PET-OMAD-S (machine-learned potential) gives LuScGaN3 (lutetium scandium gallium nitride) (I4mm, tetragonal) an E_form of -1.2 eV/atom. GGA-PBE predicts that Hf2Ti2TaN5 (hafnium titanium tantalum nitride) (R3m, rhombohedral) has an E_form of -1.6 eV/atom. MACE-MPA-0 (machine-learned potential) predicts that LiPtAgGa (F-43m) has an E_form of -0.4 eV/atom. LDA predicts that α-gallium oxide (R-3c, rhombohedral) has an E_form of -2.2 eV/atom. Measurements on Ga2O3 (C2/m) find a formation enthalpy of -1080 kJ/mol (298 K). rev-vdW-DF2 gives Ge2C3 (R3m) an E_form of 0.8 eV/atom. AM05 predicts that OsNi2Si (osmium nickel silicide) (Fm-3m, cubic) (remark: doubtful: it includes the strain energy of another functional's geometry) has an E_form of 0.0 eV/atom. PET-OMat-S (machine-learned potential) gives BiSe3 (bismuth selenide) (P4/mmm, tetragonal) (remark: doubtful: it includes the strain energy of another functional's geometry) an E_form of 0.3 eV/atom. LAK predicts that cubic perovskite KPbCl3 has an E_form of -1.7 eV/atom.